Calculated properties

formula & symmetry & system & functional & remark & result & observed \\
\hline
trigonal Sc$_3$AsS$_2$ & P$\bar{3}$m1 & (10$\bar{1}$0) facet, 12.9 Å slab & DFT (PBEsol) & - & calculated energy band gap 0.00 eV & - \\
orthorhombic Sr$_3$Pd$_3$Ga$_2$Sn & Amm2 & - & hybrid DFT (HSE06) & - & calculated energy band gap 0.00 eV & - \\
orthorhombic CaZnO$_2$ & Pmmn & - & DFT (PBEsol) & - & atomic volume 11.5 Å³ per atom & - \\
hexagonal URuGa & P$\bar{6}$2m & (10$\bar{1}$0) facet, 11.6 Å slab & DFT (r2SCAN) & - & magnetic moment 0.75 μB per atom & - \\
monoclinic tantalum triselenide (TaSe$_3$) & P2$_1$/m & nanosheet, 1-layer slab & r2SCAN+D3(BJ) & - & calculated energy band gap 0.00 eV & bulk TaSe3 (P21/m): band gap 0 eV (a metal, no gap) \\
rhombohedral Al$_4$Zr$_2$C$_5$ & R$\bar{3}$m & $\mathrm{Ag_{Zr}}$ center, sublattice concentration 1/6 & hybrid DFT (HSE06) & - & DOS near E$_F$ (about ±0.4 eV) 0.211 states/eV per atom & - \\
monoclinic Y$_2$CrMoCSi$_2$ & Cm & (010) facet, 5.6 Å slab & r2SCAN+rVV10 & doubtful: the run may have ended in a false, metastable or unconverged electronic or spin state & vacuum work function 3.89 eV & - \\
orthorhombic WMo$_2$Si$_6$ & Fmmm & (001) facet, 20.3 Å slab & DFT (PBEsol) & - & specific surface energy 2.44 J/m2 & - \\